First-principles data

Calculations on a sheet of MgSn3O4 (space group C2/m) (2 layers) with r2SCAN+D3(BJ) yield a cleavage energy of 0.43 J/m².
Calculations on Zn2Cd3SeS4 (space group Cm, monoclinic) with DFT-PBEsol yield a volume of 23.1 Å³ per atom.
With DFT-PBEsol, we obtain for a neutral Ba monovacancy (VBa) in barium calcium ruthenium oxide (Ba2CaRuO6) (space group I4/m, tetragonal) (30-site supercell) (remark: not the ground state) a mean outward shift of the defect site's first shell of neighbours of 0.066 Å and a largest shift of a host atom of 0.216 Å.
Calculations on scandium tantalum oxide (ScTaO4) (space group Pmn21, orthorhombic) with DFT (LDA) yield a theoretical widest gap near the Fermi level of 3.927 eV and a theoretical gap between filled and empty levels of 3.927 eV.